Computed values

Compound & Symmetry & Method & Result \\
\hline
HfNiGe$_{2}$ & P4/nmm & PET-OMat-S (machine-learned potential) & VRH shear modulus G 65.99 GPa; Young's modulus (Voigt–Reuss–Hill average) 168.7 GPa; stiffness matrix element C11 193.0 GPa; stiffness matrix element C12 78.99 GPa; stiffness matrix element C13 102.0 GPa; stiffness matrix element C33 188.2 GPa \\
IrAl6Si2 & P-62m & MACE-MPA-0 (machine-learned potential) & VRH shear modulus G 24.94 GPa; Young's modulus (Voigt–Reuss–Hill average) 69.23 GPa; stiffness matrix element C11 145.9 GPa; stiffness matrix element C12 96.31 GPa; stiffness matrix element C13 81.53 GPa; stiffness matrix element C33 122.8 GPa \\
Ca$_{2}$CdS$_{3}$ & Immm & GGA-PBEsol & VRH shear modulus G 15.89 GPa; Young's modulus (Voigt–Reuss–Hill average) 43.49 GPa; Poisson's ratio (Voigt–Reuss–Hill average) 0.368; isotropic aggregate V$_{P}$ 4.660 km s⁻¹; transverse wave speed c$_{T}$ in a polycrystalline solid 2.127 km s⁻¹ \\
Al$_{2}$CS & P$\bar{4}$m2 & PET-OMat-S (machine-learned potential) & VRH shear modulus G 67.49 GPa; Young's modulus (Voigt–Reuss–Hill average) 168.6 GPa; stiffness matrix element C11 240.4 GPa; stiffness matrix element C12 20.59 GPa; stiffness matrix element C13 75.00 GPa; stiffness matrix element C33 184.3 GPa \\
ZrV$_{3}$Ru$_{4}$ & Im$\bar{3}$m & SevenNet-0 (machine-learned potential) & VRH shear modulus G 36.68 GPa; Young's modulus (Voigt–Reuss–Hill average) 103.9 GPa; highest zone-center phonon frequency of the computed cell 216.2 cm^-1; ΔE$_{mix}$ vs. Pm$\bar{3}$m VRu and Pm$\bar{3}$m ZrRu 87.66 meV/atom; Poisson's ratio (Voigt–Reuss–Hill average) 0.417; isotropic aggregate V$_{P}$ 5.310 km s⁻¹ \\
Ti$_{2}$InB$_{6}$ & R$\bar{3}$m & PET-OMat-S (machine-learned potential) & VRH shear modulus G 151.9 GPa; Young's modulus (Voigt–Reuss–Hill average) 364.3 GPa; stiffness matrix element C11 476.9 GPa; stiffness matrix element C12 59.33 GPa; stiffness matrix element C13 115.2 GPa; stiffness matrix element C33 303.5 GPa \\
LiRh6Si4 & P-6m2 & PET-MAD-S 1.6 (machine-learned potential) & VRH shear modulus G 73.90 GPa; Young's modulus (Voigt–Reuss–Hill average) 196.3 GPa; stiffness matrix element C11 290.8 GPa; stiffness matrix element C12 148.9 GPa; stiffness matrix element C13 153.9 GPa; stiffness matrix element C33 228.9 GPa \\
Ti$_{2}$LiAl$_{3}$ & Cmmm & PET-OMat-S (machine-learned potential) & VRH shear modulus G 55.15 GPa; Young's modulus (Voigt–Reuss–Hill average) 136.4 GPa; Poisson's ratio (Voigt–Reuss–Hill average) 0.236; isotropic aggregate V$_{P}$ 7.083 km s⁻¹; transverse wave speed c$_{T}$ in a polycrystalline solid 4.162 km s⁻¹; elastic Debye temperature θ$_{D}$ 545.5 K \\
LaCd$_{5}$ & P6/mmm & PET-OMat-S (machine-learned potential) & VRH shear modulus G 22.48 GPa; Young's modulus (Voigt–Reuss–Hill average) 59.26 GPa; stiffness matrix element C11 82.87 GPa; stiffness matrix element C12 44.47 GPa; stiffness matrix element C13 36.72 GPa; stiffness matrix element C33 86.15 GPa \\
NaAg$_{2}$BiBr$_{6}$ & R3 & GGA-PBEsol & VRH shear modulus G 5.77 GPa; Young's modulus (Voigt–Reuss–Hill average) 16.21 GPa; stiffness matrix element C11 35.78 GPa; stiffness matrix element C12 24.92 GPa; stiffness matrix element C13 24.38 GPa; stiffness matrix element C33 35.33 GPa \\
YAgOSe & P4/nmm & MACE-MPA-0 (machine-learned potential) & VRH shear modulus G 23.68 GPa; Young's modulus (Voigt–Reuss–Hill average) 63.10 GPa; stiffness matrix element C11 123.7 GPa; stiffness matrix element C12 48.64 GPa; stiffness matrix element C13 38.78 GPa; stiffness matrix element C33 80.30 GPa \\
Mg$_{2}$Zn$_{2}$S$_{3}$Te & P3m1 & PET-MAD-S 1.6 (machine-learned potential) & VRH shear modulus G 22.73 GPa; Young's modulus (Voigt–Reuss–Hill average) 60.02 GPa; stiffness matrix element C11 86.31 GPa; stiffness matrix element C12 39.67 GPa; stiffness matrix element C13 35.70 GPa; stiffness matrix element C33 107.5 GPa \\